{"compound": "H2S adsorbed on α-cristobalite SiO2(101) with 4.9 Cl per nm²", "system": "coverage 0.61 per nm², intact", "method": "RPA@PBEsol//r²SCAN+rVV10", "remark": "not checked against measurements", "adsorption energy (negative if bound) [eV]": -0.14}
{"compound": "amorphous In-Ga-Zn-O (In:Ga:Zn = 3:1:1)", "system": "Ga atom (neighbours O at 1.83, 1.88, 2.03 and 2.14 Å; nearest metal In at 3.02 Å; 1.83 Å from the defect) at an O vacancy (charge +1; the missing O was bonded to 2 In and 1 Ga; nearest metals Ga at 1.8 Å, In at 2.0 Å, In at 2.9 Å, In at 3.3 Å and Zn at 3.3 Å)", "method": "HSE06 on r²SCAN geometries", "remark": "not checked against measurements; a learned potential made the glass; this method's Ga and In couplings were 30 to 70% too small in two measured radicals; the isotropic part lacks core polarization; this form is never the stable one in HSE06", "isotropic ⁶⁹Ga hyperfine coupling [MHz]": 1017, "principal ⁶⁹Ga hyperfine value (smallest in size) [MHz]": 979, "principal ⁶⁹Ga hyperfine value (middle in size) [MHz]": 982, "principal ⁶⁹Ga hyperfine value (largest in size) [MHz]": 1091}
{"compound": "Ga-site Fe near the a-Al2O3/a-InGaZnO4 interface", "system": "2.3 Å from interface 1 on the amorphous InGaZnO4 side", "method": "HSE06 hybrid DFT", "remark": "one site in one model; the glass itself may hold the carrier; this method missed its lab check", "transition level above valence band of amorphous InGaZnO4 (+2/+1) [eV]": 0.30}
{"compound": "reaction CH2CCH* → CH2C* + CH* on Si/Ti-terminated C54-TiSi2(131) (axes a < b < c)", "method": "harmonic transition-state theory on RPBE//rev-vdW-DF2", "remark": "a much lower path may exist", "log10 of the forward rate constant in s⁻¹ (200 °C)": 2.4, "log10 of the forward rate constant in s⁻¹ (300 °C)": 4.4, "log10 of the forward rate constant in s⁻¹ (400 °C)": 5.7, "log10 of the backward rate constant in s⁻¹ (300 °C, per site at unit coverages)": 4.1}